Simulation summary

Pd2Be in I4/mmm, r2SCAN structure | r2SCAN with spin–orbit coupling + Boltzmann transport with a constant mean free path (remark: not checked against measurements) | orbital magnetoresistance with the field perpendicular to the current (three-axis average, field × mean free path = 100 T nm) 0.31 % | orbital magnetoresistance with the field perpendicular to the current (three-axis average, field × mean free path = 1000 T nm) 13 % | orbital Δρ/ρ (B ∥ I, three-axis average, Bℓ = 100 T nm) 0.091 % | orbital Δρ/ρ (B ∥ I, three-axis average, Bℓ = 1000 T nm) 3.6 %
TiNiSi-type LaPtSn in Pnma, r2SCAN structure, axes b < a < c | HSE06 + Boltzmann transport with a constant mean free path (remark: not checked against measurements) | orbital magnetoresistance with the field perpendicular to the current (three-axis average, field × mean free path = 100 T nm) 2.4 % | orbital magnetoresistance with the field perpendicular to the current (three-axis average, field × mean free path = 1000 T nm) 49 % | orbital Δρ/ρ (B ∥ I, three-axis average, Bℓ = 100 T nm) 1.2 % | orbital Δρ/ρ (B ∥ I, three-axis average, Bℓ = 1000 T nm) 23 %
Cr5B3 in I4/mcm, #140, r2SCAN-optimized geometry | r2SCAN + Boltzmann transport with a constant mean free path (remark: not checked against measurements) | orbital magnetoresistance with the field perpendicular to the current (three-axis average, field × mean free path = 100 T nm) 4.3 % | orbital magnetoresistance with the field perpendicular to the current (three-axis average, field × mean free path = 1000 T nm) 67 % | orbital Δρ/ρ (B ∥ I, three-axis average, Bℓ = 100 T nm) 2.3 % | orbital Δρ/ρ (B ∥ I, three-axis average, Bℓ = 1000 T nm) 28 %
Sc2Ru12P7 in P-6, #174, r2SCAN-optimized geometry | PBEsol + Boltzmann transport with a constant mean free path (remark: not checked against measurements) | orbital magnetoresistance with the field perpendicular to the current (three-axis average, field × mean free path = 100 T nm) 2.3 % | orbital magnetoresistance with the field perpendicular to the current (three-axis average, field × mean free path = 1000 T nm) 70 % | orbital Δρ/ρ (B ∥ I, three-axis average, Bℓ = 100 T nm) 1.3 % | orbital Δρ/ρ (B ∥ I, three-axis average, Bℓ = 1000 T nm) 29 %